DFT results

compound & case & theory & remark & result \\
\hline
isolated neutral N–Fe atom pair & lowest-energy state found, with respect to the isolated atoms & scalar-relativistic MP2 & not checked against measurements & two-body interaction energy at 0.4 Å separation 746.4 eV; two-body interaction energy at 0.45 Å separation 537.8 eV; two-body interaction energy at 0.5 Å separation 385.6 eV; two-body interaction energy at 0.6 Å separation 193.8 eV; two-body interaction energy at 0.7 Å separation 99.20 eV; two-body interaction energy at 0.8 Å separation 51.71 eV \\
gas-phase abstraction pathway from WF$_{6}$ + CH$_{3}$ to WF$_{5}$ + CH$_{3}$F & - & ωB97X-D3(BJ) & - & Hirshfeld charge of W in the first product 0.94 e; length of the newly formed C–F bond in the second product 1.39 Å; Mayer bond order of the new C-F bond in the second product 0.86; Hirshfeld charge on C in the second product -0.01 e \\